Computed values

At the r²SCAN+rVV10 + harmonic transition-state theory on rescaled r²SCAN geometries and vibrations level, boron hopping between interstitial positions in hexagonal molybdenum phosphide [#187] (fastest direction: [001], at 1 bar B$_2$H$_6$ and 1 bar H$_2$, dilute limit, compound formation neglected) (remark: not checked against measurements) shows a log10 of the permeability in atoms/(m s) (100 °C) of -14.5, a log10 of the permeability in atoms/(m s) (400 °C) of 4.3 and a log10 of the permeability in atoms/(m s) (800 °C) of 13.1.
According to r2SCAN, the 21 O atoms (those within 4 Å of the defect) at an O vacancy with one H 3.9 Å away (charge -1; as H on metal; the missing O was bonded to 1 In and 2 Ga; the metals nearest to the vacant site are In at 1.4 Å, Ga at 1.7 Å, Zn at 2.2 Å, Ga at 2.8 Å and Zn at 3.6 Å) in amorphous InGaZnO_x (In/Ga/Zn molar ratio 1/2/1) (remark: not checked against measurements; a learned potential made the glass; metals trap two of the electrons, and in HSE06 such forms are almost never as stable as charge +1; without the cell's charged background, about 0.2 eV higher per unit of positive charge) has a mean initial-state O 1s binding-energy shift (relative to the same atoms without the defect) of -0.03 eV.
According to r2SCAN, a Zn atom (neighbours O at 2.00, 2.05, 2.06 and 2.07 Å; H at 1.71 Å; nearest metal In at 3.08 Å; 1.71 Å from the defect) at an O vacancy with one H 2.9 Å away (charge -1; as H on metal; the missing O was bonded to 1 In, 1 Ga and 2 Zn; the metals nearest to the vacant site are Ga at 1.7 Å, In at 1.9 Å, Zn at 2.2 Å, Zn at 2.3 Å and In at 3.6 Å) in amorphous InGaZnO_x (In/Ga/Zn molar ratio 3/2/1) (remark: such values missed their lab check; a learned potential made the glass; it may ionize in a larger cell; metals trap two of the electrons, and in HSE06 such forms are almost never as stable as charge +1) has a quadrupole coupling C_Q of ⁶⁷Zn of 17.4 MHz and a field-gradient asymmetry η of 0.44.
According to harmonic transition-state theory on r²SCAN+rVV10//rev-vdW-DF2, SiCl$_2$I* → SiCl$_2$* + I* on Si-terminated HfSi(210) (b < c < a) (remark: the same calculation in rev-vdW-DF2 missed its lab check on barriers) has a log10 of the forward rate constant in s⁻¹ (200 °C) of 11.7, a log10 of the forward rate constant in s⁻¹ (300 °C) of 11.8, a log10 of the forward rate constant in s⁻¹ (400 °C) of 11.9 and a log10 of the backward rate constant in s⁻¹ (300 °C, per site at unit coverages) of 10.0.
According to TASK, O_i near the a-HfO$_2$/a-In$_2$O$_3$ interface (interface 2, depth 0.3 Å into a-HfO$_2$, CN(Hf) = 1 and CN(O) = 2 for charge +2, CN(Hf) = 3 for charge -2) (remark: one site in one model; not converged with the cell's size; its depth differs with its charge; the same calculation in HSE06 missed its lab check) has an effective correlation energy U (charge 0) of 1.47 eV.
According to LAK with a full core hole on r²SCAN geometries, an O atom (neighbours Zn at 1.96 Å (which has 4 O), In at 2.10 Å (6 O), Zn at 2.14 Å (4 O), In at 2.20 Å (5 O)) in a-InGaZnO$_4$ cooled at a rate of 3 × 10¹² K/s (defect-free, melt-quenched sample 6, broadened by 1 eV, energy scale aligned to the experimental peak of ZnO) (remark: such values missed their lab check; a learned potential made the glass) has an onset of the O K-edge absorption (where the cross-section reaches 0.25 Mb) of 531.82 eV, a centroid of the O K-edge absorption (over 528 to 548 eV) of 538.29 eV, a peak energy of the O K-edge absorption (1st of 3 peaks) of 533.3 eV, a peak energy of the O K-edge absorption (2nd of 3 peaks) of 537.3 eV and a peak energy of the O K-edge absorption (3rd of 3 peaks) of 544.5 eV.
According to harmonic transition-state theory on RPBE//rev-vdW-DF2, the reaction HCOOH* → CHOH* + O* on Ru(10-15) precovered with 1.2 chd per nm² (1.69 nm² cell, chd: 1,3-cyclohexadiene) (remark: any barrier to entering the layer is left out) has a log10 of the reaction probability per collision from the gas (300 °C, if the layer doesn't block it) of -7.7.
According to r²SCAN on HSE06 geometries, a substitutional germanium impurity at the aluminum site neighboring a native oxygen interstitial in alpha-aluminium oxide (charge 0, spin 1/2, about C1 symmetry, nucleus: O with 4 Al at 1.82 to 1.99 Å, 2.16 Å from the atom with the most spin) (remark: this charge is never the stable one) has a quadrupole coupling eQVzz/h of ¹⁷O of 1.97 MHz and a net spin on the atom (in its Voronoi cell) of 0.048 electrons.
According to transition-state theory on r²SCAN+rVV10, a single hafnium adatom at the B-type step edge, with its triangular microfacet, on aluminum (111) (remark: this method missed its lab check on barriers; the adatom is metastable, as it's lower once it enters or rearranges the surface; the prefactor is assumed, and may be tenfold off; only a scale, as the barrier is under 3 kT) has a rate per path of descending the step by exchange (25 °C) of 4.4e+11 s⁻¹, a rate per path of descending the step by exchange (100 °C) of 5.9e+11 s⁻¹, a rate per path of descending the step by exchange (250 °C) of 8.2e+11 s⁻¹ and a rate per path of descending the step by exchange (400 °C) of 9.8e+11 s⁻¹.
At the HSE06 level, Fe on Ga's site next to S on O's site in β-Ga2O3 [C2/m] (charge 0, spin 5/2, on the O site with 3 Ga at a mean 1.91 Å and the Ga site with 6 O at a mean 2.00 Å, about C1 symmetry, nucleus: O with 3 Ga at 1.86 to 2.10 Å and 1 Fe at 2.15 Å, 2.15 Å from the atom with the most spin) shows a principal ¹⁷O hyperfine value (smallest in size) of -7.62 MHz, a principal ¹⁷O hyperfine value (middle in size) of -7.83 MHz, a principal ¹⁷O hyperfine value (largest in size) of -15.4 MHz and a core-polarization part of the isotropic ¹⁷O hyperfine coupling of 1.82 MHz.
At the PW6B95-D3(BJ)//ωB97X-D3(BJ) level, the reactant complex of the gas-phase protolysis Ti(NH2)3I + NH3 → Ti(NH2)4 + HI (singlet) (remark: not checked against measurements) shows an enthalpy at 298 K relative to the separated reactants of -41.7 kJ/mol.
At the RPBE//r²SCAN+rVV10 level, the etch step (*Si)Si(OH)3 + H(g) → *Si• + SiH(OH)3(g) (H• breaking the last Si-Si back bond) on (111) surface of silicon with every outermost atom terminated by a single hydrogen atom (periodic slab with a lateral area of 1.15 nm²) (remark: r2SCAN+rVV10 missed its lab check on barriers; a lower path may exist; a state is metallic, and so sensitive to the k-mesh; semilocal DFT tends to lower or remove radicals' barriers) shows a transition-state energy (relative to the separated reactants) of 0.49 eV.
According to HSE06 on r²SCAN geometries, an O atom (bonded to 2 In and 2 Zn; 3.35 Å from the defect) at an O vacancy holding one H (charge +1; as H on metal; the missing O was bonded to 3 In; nearest metals In at 2.1 Å, In at 2.2 Å, In at 2.6 Å, Ga at 2.7 Å and Ga at 3.2 Å) in amorphous In-Ga-Zn oxide (In:Ga:Zn = 2:1:3) (remark: such values missed their lab check; a learned potential made the glass) has a quadrupole coupling C_Q of ¹⁷O of -1.80 MHz.
According to ωB97M-V//ωB97X-D3(BJ), the abstraction reaction Al(CH$_3$)$_2$Cl + GeH$_3$ → Al(CH$_3$)$_2$ + GeH$_3$Cl in the gas phase has a reaction enthalpy at 298 K of 115.7 kJ/mol, a Gibbs energy of reaction at 100 °C and 1 bar of 117.1 kJ/mol, a Gibbs energy of reaction at 200 °C and 1 bar of 117.4 kJ/mol, a Gibbs energy of reaction at 300 °C and 1 bar of 117.7 kJ/mol and a Gibbs energy of reaction at 400 °C and 1 bar of 117.9 kJ/mol.
According to r²SCAN+rVV10, aniline adsorbed on diamond(111), with one H on each top C atom (coverage 1.14 per nm², intact) has a deformation energy of the surface of 0.00 eV, a deformation energy of the adsorbate of 0.00 eV, an interaction energy of the deformed adsorbate and surface of -0.54 eV and a nonlocal dispersion term of the adsorption energy of -0.40 eV.
According to HSE06, a substitutional nitrogen impurity at the oxygen site neighboring a substitutional titanium impurity at the hafnium site in hafnon (hafnium orthosilicate) (charge 0, spin 1/2, about Cs symmetry, nucleus: Ti with 7 O at 2.01 to 2.27 Å and 1 N at 2.06 Å, part of the defect, 2.06 Å from the atom with the most spin) has a net spin on the atom (in its Voronoi cell) of -0.022 electrons, a net s spin on the atom (in its PAW sphere) of -0.002 electrons, a net p spin on the atom (in its PAW sphere) of -0.002 electrons and a net d spin on the atom (in its PAW sphere) of -0.023 electrons.